Cu2GaAlO4 (P-3m1), Si on Al's site
functional: HSE06
(0/+1) thermodynamic transition level above the valence band edge: 2.80 eV
(0/+1) thermodynamic transition level below the conduction band edge: 0.09 eV

CsKZrS3 (C2/c), fluorine replacing sulfur, crystallographic site 4e, x/a = 0, y/b = 0.79, z/c = 0.25
functional: r2SCAN+rVV10 with HSE06 band edges
remark: further charges may be stable
(0/+1) thermodynamic transition level above the valence band edge: 2.19 eV
(0/+1) thermodynamic transition level below the conduction band edge: 0.81 eV

Zn2TeS (Cm), N on S's site, site 2a at 0.18 0 0.05
functional: r2SCAN with HSE06 band edges
(-1/0) thermodynamic transition level above the valence band edge: 0.05 eV
(-1/0) thermodynamic transition level below the conduction band edge: 2.06 eV

Cd2ZnSe2S (Cmc21), nitrogen replacing sulfur
functional: r2SCAN+rVV10 with HSE06 band edges
remark: further charges may be stable
(-1/0) thermodynamic transition level above the valence band edge: 0.28 eV
(-1/0) thermodynamic transition level below the conduction band edge: 1.74 eV

MgCd2S3 (Imm2), terbium replacing cadmium
functional: r2SCAN with HSE06 band edges
remark: 4f levels left out
(0/+1) thermodynamic transition level above the valence band edge: 2.73 eV
(0/+1) thermodynamic transition level below the conduction band edge: 0.05 eV

beta-germanium(IV) selenide (P21/c), fluorine replacing selenium, crystallographic site 4e, x/a = 0.23, y/b = 0.12, z/c = 0.9
functional: HSE06
remark: further charges may be stable
(-1/+1) thermodynamic transition level above the valence band edge: 1.34 eV
(-1/+1) thermodynamic transition level below the conduction band edge: 1.17 eV

Cu2InBSe4 (I-4), Si on B's site
functional: r2SCAN with HSE06 band edges
(0/+1) thermodynamic transition level above the valence band edge: 1.70 eV
(0/+1) thermodynamic transition level below the conduction band edge: 0.01 eV

zincblende Ge0.5Si0.5, phosphorus replacing germanium
functional: DD-RSH-CAM
remark: further charges may be stable
(0/+1) thermodynamic transition level above the valence band edge: 0.98 eV
(0/+1) thermodynamic transition level below the conduction band edge: 0.02 eV

BiPS4 (Ibca), interstitial Bi
functional: r2SCAN+rVV10 with HSE06 band edges
remark: further charges may be stable; From another starting structure this defect rearranged the whole cell, so a lower form exists, its energies are upper limits, and its levels may be wrong
(+1/+3) thermodynamic transition level above the valence band edge: 1.66 eV
(+1/+3) thermodynamic transition level below the conduction band edge: 0.63 eV

monoclinic hafnium(IV) oxide (P21/c), magnesium in an interstitial position
functional: DD-RSH-CAM
remark: further charges may be stable
(+1/+2) thermodynamic transition level above the valence band edge: 5.82 eV
(+1/+2) thermodynamic transition level below the conduction band edge: 1.04 eV
(0/+1) thermodynamic transition level above the valence band edge: 5.84 eV
(0/+1) thermodynamic transition level below the conduction band edge: 1.02 eV

AgCuZnSnSe4 (I-4), Li on Zn's site
functional: r2SCAN+rVV10 with HSE06 band edges
(-1/0) thermodynamic transition level above the valence band edge: 0.03 eV
(-1/0) thermodynamic transition level below the conduction band edge: 0.76 eV

GeS2 (P42/nmc), S vacancy
functional: DD-RSH-CAM
(-1/0) thermodynamic transition level above the valence band edge: 1.90 eV
(-1/0) thermodynamic transition level below the conduction band edge: 0.91 eV
(-2/-1) thermodynamic transition level above the valence band edge: 2.65 eV
(-2/-1) thermodynamic transition level below the conduction band edge: 0.16 eV

wurtzite aluminium nitride, defect pair of lithium replacing aluminum and lithium replacing aluminum
functional: PBE0
remark: Li_Al–Li_Al(-4) may not be converged; Li_Al–Li_Al can rearrange into a lower defect
(-4/-3) thermodynamic transition level above the valence band edge: 3.95 eV

4H-carborundum, defect pair of sulfur replacing carbon and gallium replacing silicon
functional: r2SCAN
remark: at or just beyond a band edge in HSE06
(-1/0) thermodynamic transition level above the valence band edge: 2.72 eV

chalcopyrite copper aluminum selenide (I-42d), hydrogen in an interstitial position
functional: r2SCAN with HSE06 band edges
(-1/+1) thermodynamic transition level above the valence band edge: 0.94 eV
(-1/+1) thermodynamic transition level below the conduction band edge: 1.34 eV

Al5C3N (P63/mmc), carbon on the nitrogen site
functional: r2SCAN with HSE06 band edges
remark: further charges may be stable
(-1/0) thermodynamic transition level above the valence band edge: 0.40 eV
(-1/0) thermodynamic transition level below the conduction band edge: 1.91 eV

indium gallium zinc oxide (P2/m), defect pair of an oxygen vacancy and hafnium replacing indium, compositionally ordered alloy
functional: PBE0
(+1/+3) thermodynamic transition level above the valence band edge: 2.86 eV

InGa2As3 (Cc), As on Ga's site, site 4a at 0.0 0.42 -0.0
functional: r2SCAN+rVV10 with HSE06 band edges
(+1/+2) thermodynamic transition level above the valence band edge: 0.42 eV
(+1/+2) thermodynamic transition level below the conduction band edge: 0.59 eV
(0/+1) thermodynamic transition level above the valence band edge: 0.80 eV
(0/+1) thermodynamic transition level below the conduction band edge: 0.21 eV

ordered Cd0.5Zn0.5S (P-4m2), lithium replacing zinc
functional: r2SCAN with HSE06 band edges
remark: further charges may be stable
(-1/0) thermodynamic transition level above the valence band edge: 0.23 eV
(-1/0) thermodynamic transition level below the conduction band edge: 2.31 eV

BaTe4O9 (C2/c), interstitial O
functional: r2SCAN with HSE06 band edges
remark: further charges may be stable
(-2/0) thermodynamic transition level above the valence band edge: 2.11 eV
(-2/0) thermodynamic transition level below the conduction band edge: 2.19 eV

ordered CaMgGe0.5Si0.5 (P4mm), germanium vacancy
functional: r2SCAN with HSE06 band edges
remark: further charges may be stable
(+1/+2) thermodynamic transition level above the valence band edge: 0.45 eV
(+1/+2) thermodynamic transition level below the conduction band edge: 0.04 eV
(0/+1) thermodynamic transition level above the valence band edge: 0.48 eV
(0/+1) thermodynamic transition level below the conduction band edge: 0.01 eV

Al3BC3 (P63cm), boron vacancy, Wyckoff site 4b, x = 1/3, y = 2/3, z = 0.26
functional: r2SCAN with HSE06 band edges
remark: further charges may be stable
(+2/+3) thermodynamic transition level above the valence band edge: 0.49 eV
(+2/+3) thermodynamic transition level below the conduction band edge: 2.08 eV
(+1/+2) thermodynamic transition level above the valence band edge: 0.72 eV
(+1/+2) thermodynamic transition level below the conduction band edge: 1.86 eV
(0/+1) thermodynamic transition level above the valence band edge: 1.08 eV
(0/+1) thermodynamic transition level below the conduction band edge: 1.50 eV

strontium yttrate (Cmcm), zirconium replacing yttrium
functional: r2SCAN with HSE06 band edges
remark: further charges may be stable
(0/+1) thermodynamic transition level above the valence band edge: 4.08 eV
(0/+1) thermodynamic transition level below the conduction band edge: 0.62 eV

Sr2InNbO6 (P21/c), tin replacing indium
functional: DD-RSH-CAM
(0/+1) thermodynamic transition level above the valence band edge: 5.24 eV
(0/+1) thermodynamic transition level below the conduction band edge: 1.29 eV
(-1/0) thermodynamic transition level above the valence band edge: 5.68 eV
(-1/0) thermodynamic transition level below the conduction band edge: 0.86 eV